Simulation summary

r2SCAN meta-GGA run on (30-35) twin grain boundary in WC-structured TaN (remark: a lower structure may exist) finished: smallest distance between two N atoms = 2.55 Å, d_min(N-Ta) = 2.00 Å, smallest distance between two Ta atoms = 2.76 Å
r2SCAN meta-GGA run on the Σ53 (6-41)[11-2] symmetric tilt grain boundary in rock-salt TiN finished: smallest distance between two N atoms = 2.64 Å, d_min(N-Ti) = 1.91 Å, smallest distance between two Ti atoms = 2.74 Å